Computed values

## MoNi5 (space group P4/mmm)
PET-OMat-S (machine-learned potential) results
volume: 12 Å³/atom

## Ta2Sn2S7Se (space group P3m1), -0.75% [11-20] uniaxial strain
rVV10 results
volume: 22 Å³/atom

## Zn2SiGeN4 (space group Pc)
r²SCAN results
volume: 11 Å³/atom

## Co4P4SeS3 (space group R3), +1.2% (10-10) biaxial strain
GGA-PBEsol results
volume: 13 Å³/atom

## TiSi5C6 (space group P3m1)
r2SCAN+SOC results
volume: 11 Å³/atom

## Ca2HfZrSbP3 (space group Pm)
GGA-PBEsol results
volume: 22 Å³/atom

## Na3In3SeS5 (space group P31m), under 1 GPa pressure
GGA-PBEsol results
volume: 21 Å³/atom

## Sb8Te11S (space group Pm)
PET-OMat-S+D3(BJ) (machine-learned potential) results
volume: 31 Å³/atom

## mercury indium aluminum telluride HgInAlTe4 (space group I-4)
HSE results
volume: 35 Å³/atom

## lanthanum iridium hydride LaIrH6 (space group R-3m), -1.2% (11-20) biaxial strain
vdW-DF-cx results
volume: 9 Å³/atom

## Rb4HClBr2 (space group P2/m)
r²SCAN results
volume: 37 Å³/atom

## cadmium mercury zinc sulfide Cd3Hg2Zn3S8 (space group P3m1)
Stillinger-Weber (force field) results
volume: 23 Å³/atom

## Cu4SnSb (space group P4/mmm)
r2SCAN+SOC results
volume: 16 Å³/atom

## TiSiC2 (space group P-4m2), under 3 GPa pressure
GGA-PBEsol results
volume: 11 Å³/atom

## intermetallic Pd4InGaAl4 (space group C2/m), -3% [001] uniaxial strain
r2SCAN+SOC results
volume: 17 Å³/atom

## LuSc3S4F4 (space group I4mm), +1.5% (110) biaxial strain
HISS+SOC results
volume: 14 Å³/atom